DFT results

LAK on r2SCAN geometries gives a Zn atom (bonded to 3 O at 1.90 to 1.92 Å) in amorphous InGaZnO4 (defect-free, quenched sample 8) (remark: such values missed their lab check; a learned potential made the glass) a ⁶⁷Zn C_Q of 55.5 MHz.